DFT results

With DD-RSH-CAM, we obtain for the Zr_Zn defect in orthorhombic MgZnO₂ in Pmc2₁ (ordered alloy) (remark: this charge state isn't settled) a d_min(Zr–O), q = +2 of 1.96 angstrom and a distance of the Zr atom from the lattice site, charge +2 of 0.10 angstrom.